Q: What does LAK give for calcium gold antimonide (CaAuSb) (P6_3mc, no. 186) (ε_biax = +0.8% in the (10-10) plane)?
A: The DOS within ~0.2 eV of E_F is 0.046 states/eV per atom.

Task: estimate the HSE result for molybdenum platinum telluride (MoPt2Te6) (C2/m, no. 12).
Answer: computed E_g 0.0 eV

Task: estimate the r²SCAN result for cesium neptunium silver sulfide (CsNpAgS3) (Cmcm, no. 63) (ε_biax = +2.4% in the (001) plane).
Answer: magnetic moment 0.5 μ_B/atom

Task: estimate the GGA-PBEsol result for a freestanding sheet of ScSb3Se4Te2 (+3% in-plane uniaxial strain perpendicular to the shortest lattice vector, other dimensions fixed).
Answer: reciprocal of the direction-averaged inverse hole effective mass 0.502 m0, energy difference ΔE with respect to the unstrained lattice 4.815 meV per atom and uniaxial stress as force per unit width (positive for tension) 1.814 N/m